First-principles data

At the ωB97M-V/SMD//B3LYP-D4 level, the intermediate in the aqueous cleavage of the Si-C bond of Si(OSiH3)2(OH)-CH3 (a cluster model of a low-k organosilicate) by OH⁻ (3 further explicit waters, etchant at 1 mol/L, associative path; at this point: adduct) shows a Wiberg bond index (WBI) for the Si-C bond to the departing group of 0.76, an intrinsic atomic orbital partial charge on the central silicon atom of 1.75 e and a charge of the departing C atom in the intrinsic atomic orbital basis of -0.92 e.
At the PBEsol level, polar orthorhombic ZrO2 (space group Pca2_1) with 6.25% of the cations replaced by Al and 6.25% by Ta (zero external stress, one special quasi-random Zr28Al2Ta2O64 cell, domain-wall-free switching with interchange of the spacer and polar layers) (remark: not checked against measurements) shows an energy of the polarization-reversed state with respect to the starting state, for a fixed dopant arrangement of 8.6 meV per formula unit and a c-axis spontaneous polarization, half the polarization change on switching of 48.4 μC/cm2.
According to r²SCAN+rVV10, the etch step Cl(g) → Cl (on the site's own Si), with the surface's Ge-Si (the named bond) parted (the first reaction of Cl• near the Si-Ge back bond of (*Ge)(*Si)SiCl2; once the site has reacted with 1 Cl2; Ge in place of one of the site's Si neighbours) on silicon (100)-(2×1) with a single chlorine on each dimer atom (1.18 nm² supercell) (remark: this method missed its lab check on barriers; another bond may react more easily; includes the strain of a crowded layer; semilocal DFT tends to lower or remove radicals' barriers; the path was followed in a higher electronic state; the saddle may be that of another motion) has a barrier height measured from the adsorbed state of 0.08 eV and an energy barrier for the back reaction of 2.30 eV.
At the LAK on r²SCAN geometries level, a Zn atom (bonded to 4 O; 3.63 Å from the defect) at an O vacancy holding one H (charge -1; as H on metal; the missing O was bonded to 1 In, 1 Ga and 2 Zn; nearest metals Ga at 1.9 Å, In at 2.2 Å, Zn at 2.2 Å, Zn at 2.7 Å and Zn at 3.6 Å) in amorphous InGaZnO4 cooled from the melt at 270 K/ps (remark: such values missed their lab check; a learned potential made the glass; it may ionize in a larger cell; metals trap two of the electrons, and in HSE06 such forms are almost never as stable as charge +1; the sign means little, as η is near 1) shows a C_Q(⁶⁷Zn) of 16.0 MHz.
At the rev-vdW-DF2//r²SCAN+rVV10 level, the removal of one surface atom as Ru(g) on S adsorbed on clean Ru(0001), coverage 15.9 nm⁻² (0.76 nm² supercell) (remark: not checked against measurements; a rebuilt layer, which a real surface needn't reach; an upper bound) shows an E_rem, lowest value among the sites found, any ligands sourced from the surface of 7.47 eV.
According to DD-r²SCAN, Pd substituting for Si (PdSi) in alpha-quartz O2Si (most favourable atomic arrangement for each defect charge) (remark: the spin is unsure; the supercell may bias an open shell's anisotropy; not checked against measurements) has a strain derivative of the formation energy in charge state 0 under tensile biaxial strain in the (001) plane of 33 meV/%, a strain derivative of the defect formation energy for uniaxial stress along [100] (tensile strain positive), charge state 0, minimum over defect orientations of -24 meV/% and a dE_f/dε for uniaxial stress ∥ [100] (ε > 0 in tension, q = 0, max. over orientations) of 35 meV/%.
According to HSE06-D3(BJ)//r²SCAN+rVV10, the ligand transfer F* + AlCl2(CH3) → Cl* + AlFCl(CH3), which hands Cl to the added Al atom (originally bonded to 5 F) on α-AlF3(01-12) decorated with a single added AlF3 unit (1.92 nm² supercell) (remark: not checked against measurements) has an energy of adsorption before the reaction step (negative if bound) of -2.66 eV, a reaction energy at infinite separation of both reactants and products of 0.25 eV, a reaction energy from the separated reactants to the adsorbed products, before desorption of -1.49 eV, a desorption energy (E_des) of the gas-phase product of 1.74 eV and an overall reaction energy for the lowest-energy surface structure found, separated reactants to separated products of 0.06 eV.
According to PBEsol (partly with r²SCAN force constants) + T-matrix and Boltzmann transport, oxygen vacancies in rutile O2Sn in P4_2/mnm, tetragonal (neutral defects, 1 × 10²⁰ cm⁻³, 300 K, RTA) (remark: the same calculation in r2SCAN missed its lab check; a lower structure may have been missed; this charge state may not be the stable one) has a frequency below which phonons carry 50% of the heat of 3.4 THz and a mean free path below which phonons carry 50% of the heat of 25 nm.
According to HSE06-D3//r²SCAN+rVV10, AlMe2Cl adsorbed on AlN(10-10), with one OH on each top Al and one H on each top N (coverage 1.08 per nm², intact) (remark: not checked against measurements; counts from the monomer, though the vapour can be largely dimers; the surface is metastable, as it has a lower form) has an E_ad (negative values indicate attraction to the surface) of -1.88 eV.
According to r²SCAN+rVV10, an antiparallel bilayer of HfS2 in AbC AcB stacking (sites lettered from the bottom, anions in capitals, doped by two symmetric gates, carriers at 300 K, atoms held fixed) (remark: not checked against measurements) has a fraction of free carriers localised on layer 1 from the bottom at an electron concentration of 0.3×10¹³ cm⁻² of 0.34, a fraction of free carriers localised on layer 2 from the bottom at an electron concentration of 0.3×10¹³ cm⁻² of 0.66, a fraction of free carriers localised on layer 1 from the bottom at an electron concentration of 1×10¹³ cm⁻² of 0.42, a fraction of free carriers localised on layer 2 from the bottom at an electron concentration of 1×10¹³ cm⁻² of 0.58, a fraction of free carriers localised on layer 1 from the bottom at an electron concentration of 3×10¹³ cm⁻² of 0.47 and a fraction of free carriers localised on layer 2 from the bottom at an electron concentration of 3×10¹³ cm⁻² of 0.53.
According to RPBE-D3//r²SCAN+rVV10, AlMe3 adsorbed on bare wurtzite ZnO(10-10) (coverage 0.75 per nm², reacted: split into AlC2H6 (on O and Zn) and CH3 (on Zn), 1 Al-C bond opened) (remark: not checked against measurements; counts from the monomer, though the vapour can be largely dimers; other products may be lower) has a reaction energy for chemisorption from the gas, with reaction at the surface (negative = exothermic) of -2.85 eV.
According to HSE06 + Boltzmann transport with a constant mean free path, Ta5Ni4P4 in I4/m (r2SCAN structure) (remark: the same calculation in r2SCAN missed its lab check) has an initial slope dρ_H/dB of the ordinary Hall resistivity for B ∥ a at 295 K (negative if electron-like) of 3.79 ×10⁻¹⁰ m³/C, a low-field ordinary R_H (295 K, H ∥ c) of 1.74 ×10⁻¹⁰ m³/C and a directional mean of the ordinary Hall coefficient for ω_cτ ≪ 1 at 295 K (R_H < 0 for electrons) of 3.10 ×10⁻¹⁰ m³/C.